DFT results

## CdHg2S3 in I-4m2, (100) surface, 4.1 Å film
r2SCAN results
electron affinity: 4.2 eV

## scheelite WSrO4 (1 0 1) surface in No. 88, 14.8 Å thick film
HSE06 results
electron affinity: 0.8 eV

## monoclinic VK2Br6 (1 1 0) surface in No. 12, 11.7 Å thick film
r2SCAN+D3(BJ)-ATM results
electron affinity: 5.7 eV

## tetragonal NiK2O2 (1 1 0) surface in No. 139, 5.5 Å thick film
HSE06 results
electron affinity: 1.1 eV

## trigonal Mg2K2Si2O7 (10-10) surface in No. 162, 4.4 Å thick film
PBEsol results
electron affinity: 1.2 eV

## Sb4STe5, neutral Te vacancy (site 5 of 5) in a sheet, 20-atom cell
rev-vdW-DF2 results
remark: doubtful
electron affinity: 4.5 eV

## MgZn2S2Te in Imm2, (100) surface, 10.0 Å film
HISS results
electron affinity: 3.0 eV

## monoclinic Ni2Ge3O8 (1 0 0) surface in No. 12, 14.1 Å thick film
HSE06 results
electron affinity: 2.5 eV